Q: What does r²SCAN+D3(BJ) give for Ba2BrH2I in P4mm?
A: The min. optical phonon freq. at Γ (imag. as negative) is 59.71 cm-1, the orientationally averaged electronic relative permittivity ε_r,∞ is 3.922, the static refractive index n(0) averaged over directions is 1.980 and the refractive index difference n_e − n_o is -0.013.